{"formula": "Ti₃WSi₈", "sg": "C222", "xc": "r2SCAN", "unit-cell parameter a [Å]": 8.202, "unit cell dimension b [Å]": 8.505, "unit cell dimension c [Å]": 4.730}
{"formula": "CsRbH2Cl4", "sg": "I422", "case": "(100) surface, 7.2 Å film", "xc": "r2SCAN", "electron affinity χ [eV]": 1.2}
{"formula": "CaFePN", "sg": "P4/nmm", "case": "Zr at the Ca position, site fraction 1/8", "xc": "r2SCAN", "energy of substitution [eV]": 0.1}
{"formula": "Zn5STe4", "sg": "Imm2", "case": "(100) surface, 4.2 Å film", "xc": "r2SCAN", "surface energy per unit area [J/m²]": 0.3}
{"formula": "Sc₈FeCu₂", "sg": "C2/m", "xc": "LDA", "D(E) averaged from about 0.4 eV below to about 0.4 eV above EF [states/eV per atom]": 0.892}
{"formula": "V₂SnO₆", "sg": "Cm", "xc": "HSE06", "remark": "doubtful: the cell and its end members may not have kept one structure", "ΔH_mix relative to SnO₂ (C2/m) and VO₂ (C2/m) [meV per atom]": 9.233}
{"formula": "TiNi₂Cu", "sg": "P4/mmm", "case": "Pt at the Ni position, 6.25% Pt-doped", "xc": "PBEsol", "D(E) averaged from about 0.4 eV below to about 0.4 eV above EF [states/eV per atom]": 0.525}
{"formula": "LuOBr", "case": "Te at the Br position in a sheet, 12.5% Te-doped", "xc": "r2SCAN", "geometric thickness (center to center of the outermost atoms) [Å]": 6.981, "mean distance between the dopant and its 3 nearest neighbours [Å]": 3.140, "per-atom area change ΔA/A0 [%]": -0.427}
{"formula": "Mg₂GeSi₂O₈", "sg": "C2/m", "xc": "rigid-ion Morse (force field)", "average volume per atom [Å³/atom]": 10}
{"formula": "rocksalt NaCl(001) surface", "sg": "Fm3̄m", "case": "8.4-Å-thick slab", "xc": "HSE06@PBE", "calculated minimum direct energy gap [eV]": 6.373, "measured": "bulk NaCl (Fm-3m): band gap = 8.75 eV"}
{"formula": "W₃MoSe₃Te₅", "sg": "P3m1", "xc": "HSE06", "calculated width of the largest electronic gap close to EF [eV]": 0.913, "calculated highest occupied to lowest unoccupied eigenvalue gap [eV]": 0.913}
{"formula": "Cs₂AgAuTe₂(112̄0) surface", "sg": "P6̄m2", "case": "4.7-Å-thick slab", "xc": "LDA", "electron affinity χ [eV]": 1.5}
{"formula": "Zr₂Si₂TeSe", "sg": "P4mm", "case": "S at the Se position, 25% S-doped", "xc": "OFR2", "remark": "doubtful: differences from other cells or methods may come from unequal k-meshes, smearings or other settings", "D(E) averaged from about 0.4 eV below to about 0.4 eV above EF [states/eV per atom]": 0.185}
{"formula": "Mo₂SSe₃", "sg": "Pmn2₁", "xc": "DD-r²SCANH", "calculated band gap Eg [eV]": 1.3}
{"formula": "IrRh₃", "sg": "I4/mmm", "xc": "PBEsol", "D(E) averaged from about 0.4 eV below to about 0.4 eV above EF [states/eV per atom]": 1.193}
{"formula": "Li₃Ba₂NbN₄(001) surface", "sg": "C2/c", "case": "19.1-Å-thick slab", "xc": "HISS+SOC", "ionization potential [eV]": 3.7}
{"formula": "Ag₅F₆", "sg": "C2/m", "case": "neutral Ag monovacancy (site 1 of 3), calculated in a cell of 33 atoms", "xc": "PBEsol", "mean outward NN displacement Δr around the defect [Å]": 0.385, "largest displacement of a host atom [Å]": 0.408}
{"formula": "V5Ru2", "sg": "C2/m", "case": "(100) surface, 9.3 Å film", "xc": "BLYP", "vacuum work function [eV]": 3.1}
{"formula": "MnFe₄Ni", "sg": "Amm2", "xc": "LDA", "total magnetic moment per atom [μB per atom]": 1.8}
{"formula": "Fe6IrAl", "sg": "C2/m", "xc": "PBEsol+DMFT", "largest long-lived d-shell local moment in the paramagnetic state [μB]": 2.176, "largest instantaneous d-shell magnetic moment [μB]": 2.555}
{"formula": "Sc₂VAlO₆", "sg": "R3", "case": "Si at the Al position, site fraction 1/4", "xc": "HSE06", "net μ_spin per cell [μB]": 9}
{"formula": "Ba₃ZrTi₂O₉", "sg": "Amm2", "case": "F at the O position (next to 1 Ti), site fraction 1/18", "xc": "PBEsol", "remark": "doubtful", "net μ_spin per cell [μB]": 0.305, "largest atomic spin magnetic moment [μB]": 0.102}
{"formula": "NiSiP2", "sg": "P3m1", "xc": "PBEsol", "average volume per atom [Å³/atom]": 16}
{"formula": "LaFeSn₃", "sg": "I4mm", "xc": "PET-OMat-S (machine-learned potential)", "remark": "without LO-TO splitting", "maximum zone-center phonon frequency (no LO-TO splitting) [1/cm]": 269}